gaseous NbCl5(OH2), name: aquapentachloroniobium
functional: ωB97M-V//ωB97X-D3(BJ)
remark: not checked against measurements
vertical ionization energy: 10.76 eV
adiabatic ionization energy: 9.75 eV
vertical electron affinity: 2.83 eV
adiabatic electron affinity: 3.28 eV
anion vertical detachment energy: 3.61 eV

F⁻-induced Si–O bond scission in the SiO₂ model cluster Si(OSiH₃)F₂-OSiH₃ in water, 3 additional explicit water molecules, 1 M etchant, associative mechanism
functional: PBE0-D3(BJ)/SMD//B3LYP-D4
remark: this method missed its lab check
Gibbs energy barrier at 25 °C (largest rise from the reactants or any minimum reached first): 53.1 kJ/mol
log10 of the Eyring rate per bond in s⁻¹ (25 °C, 1 mol/L of etchant): 3.5

ZnO, P incorporated on the O sublattice (P_O), -1 charge state, excluding phonon scattering by free carriers, isotropic average
functional: r2SCAN + T-matrix and Boltzmann transport
remark: this method missed its lab check on dopants that give free carriers; the defect's scattering is probably a little low; the change in the bonds probably reaches beyond the atoms calculated
threshold defect concentration (lowering the lattice thermal conductivity at 300 K by 10%): 2e+19 cm⁻³
threshold defect concentration (lowering the lattice thermal conductivity at 300 K by 50%): 3.3e+20 cm⁻³

Si(001)-(2×1) with SB steps having rebonded edges and H passivation away from the reaction site, reaction Si2H6(g) → SiH3* + SiH3* (dissociative adsorption) at the two atoms of the upper terrace's last dimer (bare Si and bare Si), cell cross-section 4.73 nm² parallel to the surface
functional: transition-state theory on rev-vdW-DF2//r2SCAN+rVV10
remark: r2SCAN+rVV10 missed its lab check on barriers
log10 of the rate constant of crossing the barrier in s⁻¹ (from the adsorbed state, 800 °C): 10.2

β-ZrF4(-111), reaction Zr(acac)3* + F* + Hacac(g) → Zr(acac)4* + HF(g) at a top Zr atom (originally bonded to 6 F), 1.80 nm² cell
functional: HSE06-D3(BJ)//r2SCAN+rVV10
remark: not checked against measurements; a state may be metastable
reaction energy of the ligand's uptake: 0.54 eV

fluorite CaF₂, Li incorporated on the Ca sublattice (Li_Ca)
functional: DD-RSH-CAM
distance from the Li atom to its nearest neighbour, F (charge +1): 1.81 Å
displacement of the Li atom from the lattice site (charge +1): 0.93 Å
distance from the Li atom to its nearest neighbour, F (charge 0): 1.87 Å
displacement of the Li atom from the lattice site (charge 0): 0.78 Å
distance from the Li atom to its nearest neighbour, F (charge -1): 2.04 Å
displacement of the Li atom from the lattice site (charge -1): 0.65 Å

wurtzite GaN alloyed with Li and Ta at 12.5% and 12.5% of the cation sites, respectively, cell and ions relaxed to zero stress, one Ga₃₆Li₆Ta₆N₄₈ SQS cell, single ferroelectric domain
functional: GGA-PBEsol
remark: the same calculation in r2SCAN+rVV10 missed its lab check; the gap is narrow, which makes responses unsure; functionals disagree widely
piezoelectric constant d33: -0.2 pm/V
piezoelectric constant d33,f of a clamped film (along c): -1.40 pm/V

the reaction CH2N* → HCN* + H* on Si/Ti-terminated C54-TiSi2(131) (axes a < b < c)
functional: harmonic transition-state theory on optB88-vdW//rev-vdW-DF2
remark: the same calculation in rev-vdW-DF2 missed its lab check on barriers; the surface itself rearranges
log10 of the backward rate constant in s⁻¹ (300 °C, per site at unit coverages): 8.4

bare Co(0001), reaction MoCl5 → MoCl4* + Cl* at a full inhibitor layer of (dimethylamino)trimethylsilane (bound by SiMe3(NMe2) → SiC5H14N* + ½ H2; 2.0 per nm²), less one molecule per cell,, 1.47 nm² cell, gas at 10 Pa
functional: transition-state theory on optB88-vdW//r2SCAN+rVV10
remark: not checked against measurements; the product can fall back, so it assumes a further step that takes 1 s; with estimated vibrations
log10 of the net rate per site in s⁻¹, ignoring competing reactions (250 °C): -1.6
log10 of the net rate per site in s⁻¹, ignoring competing reactions (400 °C): -1.3
log10 of the net rate per site in s⁻¹, ignoring competing reactions (550 °C): -1.0

SiH₂Cl adsorbed on the Si-precovered (2.6 nm⁻²), Ni/Si-terminated (111) surface of NiSi, 1.16 nm² of surface per periodic cell
functional: RPBE//rev-vdW-DF2
remark: the same calculation in rev-vdW-DF2 missed its lab check on clean surfaces
formation energy (against SiH4(g), HCl(g) and H2(g)): -0.94 eV
change in adsorption energy from the clean surface (positive if weaker): 0.25 eV

GaN(0001), with NH2 on three in four of the top Ga atoms and NH3 on the rest, etch step *Ga + *NH2 + HF(g) → *Ga-F + NH3(g) (HF turning NH2 into NH3), 1.05 nm² cell
functional: rev-vdW-DF2//r2SCAN+rVV10
remark: not checked against measurements; the polar slab has an unscreened field
adsorption energy before reaction (negative if bound): -0.45 eV
reaction energy (from the separated reactants to the separated products): -1.25 eV
reaction energy (from the separated reactants to the separated products, at the best site found): -1.25 eV
reaction energy (from the separated reactants to the adsorbed products, before desorption): 0.06 eV

Cu (111), bare, (diisopropylamino)silane adsorbed, cell footprint 0.88 nm²
functional: transition-state theory on optB88-vdW//r2SCAN+rVV10
remark: not checked against measurements
Arrhenius activation energy of molecular desorption (250 °C): 0.71 eV
log10 of the rate constant of molecular desorption in s⁻¹ (150 °C): 10.2
log10 of the rate constant of molecular desorption in s⁻¹ (250 °C): 11.9
log10 of the rate constant of molecular desorption in s⁻¹ (350 °C): 13.0

Mn5Si3-type Ti₅Si₃
functional: GGA-PBEsol
remark: not checked against measurements
electron-phonon coupling constant λ: 0.237
transport electron-phonon coupling constant λ_tr (along a): 0.258
transport electron-phonon coupling constant λ_tr (along c): 0.249
logarithmic average phonon energy ω_log: 24.1 meV

a single Ni adatom on bare TiN(111), ending in Ti
functional: transition-state theory on rev-vdW-DF2
remark: the same calculation in r2SCAN+rVV10 missed its lab check on barriers; the program warned about an electronic state
rate per path of hopping in the easiest direction (25 °C): 3.3e+09 s⁻¹
rate per path of hopping in the easiest direction (100 °C): 1.2e+10 s⁻¹
rate per path of hopping in the easiest direction (250 °C): 5.2e+10 s⁻¹

layered hexagonal AlN doped with 33.3 cat% Gd, held flat, epitaxially strained to the (0001) plane of the wurtzite phase at +3% biaxial strain, single Al₃₂Gd₁₆N₄₈ SQS
functional: r²SCAN
remark: not checked against measurements
energy relative to the wurtzite film: 238.5 meV per formula unit

bare AlN(10-10), C atom (bonded to 3 H and Al, and to Al of the surface) of intact adsorbed AlMe3, coverage 1.08 per nm²
functional: r2SCAN+rVV10
remark: at best metastable, as a reacted form is lower
shortest bond length C-H: 1.09 Å
longest bond length C-H: 1.10 Å
bond length C-Al: 2.30 Å
bond length C-Al (to the surface): 2.06 Å
height above the adsorbate-free surface's top heavy atom: 2.1 Å

amorphous SiO₂ with a methylated surface, used as a model of SiOCH, having 2.8 Si-CH₃ and 1.4 OH per square nanometer, Mo(C6H6)2 adsorbed, cell footprint 1.45 nm²
functional: r2SCAN+rVV10
remark: one patch of a glass that a learned potential made; the slab may have a lower form
change in the cell's dipole moment on adsorption (positive if its positive end points outward): 0.28 e Å
zero-point correction to the adsorption energy: 0.04 eV
harmonic entropy of adsorption (250 °C, 1 bar): -166 J/(mol K)

antiparallel bilayer of CdI2-type CaCl2 on InSe in AbbA BaC stacking, anion positions in capital letters, lowest plane first, strained to remove the lattice mismatch
functional: HSE06 on r2SCAN+rVV10 geometries
remark: not checked against measurements
computed band gap: 2.34 eV

amorphous Ga₂O₃ (a-Ga₂O₃), O atom (bonded to 3 Ga; 3.72 Å from the defect) at interstitial H (charge -1; as H on metal; nearest metals Ga at 1.6 Å, Ga at 2.8 Å, Ga at 2.9 Å, Ga at 3.0 Å and Ga at 3.2 Å)
functional: r²SCAN
remark: not checked against measurements; a learned potential made the glass; usually not the lowest form at this charge; without the cell's charged background, about 0.2 eV higher per unit of positive charge; with the core hole its sign may differ
initial-state O 1s binding-energy shift (relative to its element's mean in the defect-free film): 0.55 eV
initial-state O 1s binding-energy shift (relative to the same atom without the defect): 0.01 eV

vacuum-separated HfO₂ (100) slab containing 12 cation planes and constructed from the non-centrosymmetric orthorhombic structure (space group Pca2_1), polar axis along c, clean surfaces
functional: r2SCAN+rVV10
remark: not checked against measurements
surface energy (mean of both faces): 1.99 J/m²
energy relative to the bulk monoclinic (P21/c) phase: 306.7 meV per cation
energy of the crystal that it was cut from relative to the bulk monoclinic (P21/c) phase: 44.8 meV per cation
magnitude of the difference between its faces' vacuum levels: 0.00 eV

SiC in P6₃mc, slip by 1/3[21̄1̄0] on the (0001) plane, 4H stacking, shuffle-type plane, 2×10²⁰ conduction electrons per cubic centimetre
functional: r²SCAN
remark: not checked against measurements
unstable stacking fault energy (relaxed only along the normal): 4198 mJ/m²
fraction of the slip at the energy's maximum (relaxed only along the normal): 0.5
greatest restoring stress (relaxed only along the normal): 43.77 GPa

bare (110)-oriented molybdenum surface, C atom (bonded to H and 2 C; one of 2 alike) of intact adsorbed RuCp2, adsorbed at an areal density of 0.89/nm²
functional: r2SCAN ΔSCF on r2SCAN+rVV10 geometries
remark: not checked against measurements; partly dissociated, with a bond stretched by over 18%
core-level C 1s binding-energy shift (relative to C bonded to H, 2 C and Ru in gaseous RuCp2, after adding the adsorbate-free surface's work function): -1.52 eV
initial-state part of the C 1s shift (relative to C bonded to H, 2 C and Ru in gaseous RuCp2, after adding the adsorbate-free surface's work function): 1.30 eV
final-state (screening) part of the C 1s shift (relative to C bonded to H, 2 C and Ru in gaseous RuCp2, after adding the adsorbate-free surface's work function): -2.82 eV

In-Ga-Zn oxide (amorphous, 1:1:2 metal atomic ratio), Zn atom (bonded to 4 O at 1.91 to 2.03 Å), sample 5, generated by quenching, no defect introduced
functional: r2SCAN with semicore states
remark: such values missed their lab check; a learned potential made the glass
quadrupole coupling C_Q of ⁶⁷Zn: 18.3 MHz

tetragonal (P42/nmc) HfO2 with Si on 6.25% of the cation sites, clamped to the polar phase's (111) plane at -1% biaxial strain, in its own lowest orientation, one quasi-random Hf30Si2O64 cell
functional: r2SCAN+rVV10
remark: this method missed its lab check; the tetragonal cell is distorted, and is tetragonal only on average; linear only in small fields; functionals disagree widely
mean static permittivity (at fixed strain): 95.6
static permittivity normal to the film (at fixed strain, with its fourfold axis at about 55° to the film's normal): 181.5
lowest principal static permittivity (at fixed strain): 20.1
middle principal static permittivity (at fixed strain): 36.3
highest principal static permittivity (at fixed strain): 230.4

solid Nb(dmamp)2(NtBu)Cl, hypothetical molecular crystal built by substitution into the Ta analogue's structure, P21/c, 4 f.u. per primitive cell
functional: r2SCAN-D4//rev-vdW-DF2
remark: the same calculation in rev-vdW-DF2 missed its lab check on differences between like compounds
static sublimation energy (no vibrations): 107.9 kJ/mol
sublimation enthalpy at 298 K (estimated as the static energy minus 2RT): 102.9 kJ/mol
D4 dispersion part of the static sublimation energy: 74.6 kJ/mol

O-deficient site (V_O) with added H close to the a-HfO₂/a-In₃GaZn₂O₈ interface, d_int = 2.0 Å (in a-HfO₂, from interface #1)
functional: HSE
remark: one site in one model; shallow levels aren't counted; the passivant doesn't stay bonded at the defect; its depth differs with its charge
stable charge across the gap of amorphous In3GaZn2O8: 3 e

C2H2 adsorbed on Si-terminated IrSi(011) (axes b < a < c)
functional: optB88-vdW//rev-vdW-DF2
remark: the same calculation in rev-vdW-DF2 missed its lab check on binding energies
harmonic free energy of adsorption at 10 Pa (200 °C): -0.79 eV
harmonic free energy of adsorption at 10 Pa (300 °C): -0.53 eV
harmonic free energy of adsorption at 10 Pa (400 °C): -0.26 eV

gas-phase reaction (CH3)3CNH2 → CH3C(CH2)CH3 + NH3
functional: r2SCAN-D4//PBE0-D3(BJ)
remark: not checked against measurements
reaction enthalpy at 298 K: 60.3 kJ/mol

gas-phase reaction BiCl → Bi + Cl
functional: r2SCAN-D4//PBE0-D3(BJ)
remark: not checked against measurements; spin-orbit coupling is treated only roughly
bond dissociation enthalpy at 298 K: 302.7 kJ/mol

unsupported 4-cation-layer Hf₀.₅Zr₀.₅O₂ (110) slab cleaved from the monoclinic P21/c phase, Hf and Zr ordered on alternating planes, unpassivated
functional: r2SCAN+rVV10
remark: not checked against measurements
surface energy (mean of both faces): 1.73 J/m²
energy relative to the bulk monoclinic (P21/c) phase: 1029.0 meV per cation
energy of the crystal that it was cut from relative to the bulk monoclinic (P21/c) phase: 0.4 meV per cation
magnitude of the difference between its faces' vacuum levels: 0.02 eV

the reaction Ru(EtCp)(dmpd)* → Ru(dmpd)* + (EtCp)* on Ru(0001) precovered with 3.8 NH per nm², 1.59 nm² cell, dmpd: 2,4-dimethylpentadienyl
functional: rev-vdW-DF2
remark: this method missed its lab check on clean surfaces' barriers; the saddle is mainly another motion than the bond's breaking; the clean surface's value is doubtful
energy of the transition state less that on the clean surface, both relative to the gas: 0.80 eV

beta-Si₃N₄, C–C complex (C_N–C_Si), charge -1, on the N site with 3 Si at 1.73 to 1.74 Å, atom: C with 1 C at 1.37 Å and 2 Si at 1.81 Å, part of the defect
functional: r2SCAN ΔSCF
remark: such values missed their lab check
core-level C 1s binding-energy shift (relative to C on Si's site at charge 0): -7.33 eV
initial-state part of the C 1s shift (relative to C on Si's site at charge 0): -7.03 eV
final-state (screening) part of the C 1s shift (relative to C on Si's site at charge 0): -0.30 eV